Computed values

PET-MAD-S 1.6 (machine-learned potential) predicts that Sn3TiS2Se6 [P3m1, #156] (remark: doubtful: it includes the strain energy of another functional's geometry) has a formation enthalpy of -0.63 eV atom⁻¹.